{"compound": "HCOOH(ads) → HCOO(ads) + H(ads) on the Rh(100) surface", "method": "harmonic transition-state theory on r2SCAN+rVV10//rev-vdW-DF2", "remark": "the same calculation in rev-vdW-DF2 missed its lab check on barriers", "log10 kf(200 °C) in s⁻¹": 10.4, "log10 kf(300 °C) in s⁻¹": 10.9, "log10 kf(400 °C) in s⁻¹": 11.2, "log10 of the site-normalized backward rate constant in s⁻¹ at unit coverages, 300 °C": 3.2, "log10 of the reactive sticking coefficient at 300 °C": 0.0}
{"compound": "the reaction Mo(CH2CHCH2)Cp(CO)2* → MoCp(CO)2* + CH2CHCH2* on Mo(321)", "method": "harmonic transition-state theory on rev-vdW-DF2", "remark": "this method missed its lab check on barriers; an adsorbate's ring lies on the surface, and has nearly left its metal; DFT didn't follow the whole path", "log10 kf(200 °C) in s⁻¹": 6.8, "log10 kf(300 °C) in s⁻¹": 7.9, "log10 kf(400 °C) in s⁻¹": 8.7}